With r2SCAN, we obtain for FePt6Ga (P4/mmm) a worst-axis resistivity scaling figure of merit ρ_0 × λ of 14.6 ×10⁻¹⁶ Ω m².